| Formula | Theory | Remark | Electronic reaction energy [eV] | Reaction free energy with each gas at 1 bar (200 °C) [eV] | Reaction free energy with each gas at 1 bar (300 °C) [eV] | Reaction free energy with each gas at 1 bar (400 °C) [eV] |
|---|---|---|---|---|---|---|
| the reaction RuO4(g) + 4 CH3OH(g) → Ru(s) + 4 HCHO(g) + 4 H2O(g) | RPBE//rev-vdW-DF2 | this method missed its lab check, putting depositions too far uphill | -1.66 | -4.12 | -4.56 | -5.00 |
| reaction MoOCl3(g) + Al(CH3)3(g) → Mo(s) + AlCl3(g) + CO(g) + 1/2 H2(g) + 2 CH4(g) | RPBE//rev-vdW-DF2 | this method missed its lab check, putting depositions too far uphill | -1.63 | -2.86 | -3.09 | -3.31 |
| reaction 1/2 [RhCl(PF3)2]2(g) + 1/10 Si2H6(g) → Rh(s) + 2 PF3(g) + 1/5 SiCl2(g) + 3/5 HCl(g) | r²SCAN+rVV10//rev-vdW-DF2 | this method missed its lab check, putting depositions too far uphill | 1.63 | -0.18 | -0.52 | -0.86 |